Simulation summary

TKP [Pnma] by HSE06 -> computed bandgap energy 5.8 eV
CuGa3P2Se2 [P-4m2] by HSE06 -> computed bandgap energy 1.6 eV
Ba4Y2Fe2O11 [Pmc21] by HSE06 -> computed bandgap energy 2.0 eV
SrCa2O3 [P-3m1] by r2SCAN -> computed bandgap energy 4.0 eV